Simulation summary

Calculations on Co6RhPt [P-6m2] with r2SCAN meta-GGA yield a local magnetic moment on Rh of 0.79 Bohr magnetons and a local magnetic moment on Pt of 0.38 Bohr magnetons.
With r2SCAN meta-GGA, we obtain for EuIrGeH [P4/nmm] a local magnetic moment on Eu of 6.51 Bohr magnetons and a local magnetic moment on Ir of -0.03 Bohr magnetons.
With r2SCAN meta-GGA, we obtain for Sr2Pt3O9 [I23] a local magnetic moment on Pt of 0.25 Bohr magnetons.
Calculations on Br₆HgNpSn [P312] with r2SCAN+rVV10 yield a local magnetic moment on Hg of -0.04 Bohr magnetons, a local magnetic moment on Np of 3.04 Bohr magnetons and a local magnetic moment on Br of -0.03 Bohr magnetons.
Calculations on CsK₃Te₆U₂ [C2/m] with r2SCAN+rVV10 yield a local magnetic moment on U of 2.24 Bohr magnetons.
With r2SCAN meta-GGA, we obtain for In₃Pt₁₂V [P4/mmm] a local magnetic moment on V of 1.29 Bohr magnetons.
Calculations on F₆Fe₂Sr [C2/m] with r2SCAN+U yield a local magnetic moment on Fe of 3.45 Bohr magnetons.
With r2SCAN meta-GGA, we obtain for BiCTi₂ [R-3m] a local magnetic moment on Ti of 0.11 Bohr magnetons.